DFT results

Compound & Symmetry & Method & Unscreened plasma energy of free electrons [eV] & Least unscreened plasma energy over polarisations [eV] & Lowest plasmon [eV] & Plasmonic quality −ε1/ε2 at 633 nm & Sunlight absorbed by an opaque piece [%] & Daylight through a 10 nm film [%] \\
\hline
HfNb2Ge & Cmcm & DFT-r2SCAN & 4.09 & 2.63 & 19.35 & 0.13 & 39 & 21 \\